Relaxed structures from a DFT study of the gas-phase oxygen transfer NiCl2 + N2O → NiOCl2 + N2

They can include metastable forms and fragments. Learned potentials proposed many of the starting structures.

A free molecule (2 Cl, 1 Ni and 1 O atoms, quintet), relaxed in ωB97X-D3(BJ):
4
pbc="F F F"
Ni 0.032 -0.021 -0.003
Cl 1.486 0.975 -1.123
Cl -0.184 -1.914 0.852
O -1.334 0.96 0.275

A free molecule (2 Cl, 1 Ni and 1 O atoms, triplet), relaxed in ωB97X-D3(BJ):
4
pbc="F F F"
Ni 0.071 -0.047 0.129
Cl -0.251 1.514 1.461
Cl 0.839 -1.906 -0.39
O -0.659 0.439 -1.199

A free molecule (2 Cl, 1 Ni and 1 O atoms, singlet), relaxed in ωB97X-D3(BJ):
4
pbc="F F F"
Ni -0.174 -0.255 0.101
Cl 0.94 -0.634 1.805
Cl -1.491 -0.275 -1.494
O 0.725 1.165 -0.412

The reactants' complex (2 Cl, 2 N, 1 Ni and 1 O atoms, triplet), relaxed in ωB97X-D3(BJ):
6
pbc="F F F"
Ni 0.565 0.971 -0.823
Cl 0.633 2.987 -0.239
Cl 0.741 -0.872 -1.855
N -0.863 -2.145 1.02
N -0.648 -1.06 0.964
O -0.428 0.119 0.932
